Computed values

formula, case, theory, remark, Bader charge of the attacked Al [e], Bader charge of the leaving O [e]
glassy Al₂O₃, "reaction Al-O + HCl → Al-Cl + H-O of one molecule with one Al-O bond, at one 1.77 Å bond picked for a low transition state, with the attacked Al bonded to 4 O, and the leaving O to 3 Al at angles of 91° and 138° to the bond, before the molecule comes", r2SCAN+rVV10, a learned potential made the glass, 2.49, -1.66